Simulation summary

KCl (100)/SiB₃ (100) stack
functional: r2SCAN+rVV10
work of separation W_sep: 0.438 J m⁻²
shortest interfacial contact distance: 1.93 Å
interfacial dipole shift: -2.62 eV

TiAl (101)/BeTe (110) stack
functional: r2SCAN+rVV10
remark: this method failed a lab check: work of separation
work of separation W_sep: 1.21 J m⁻²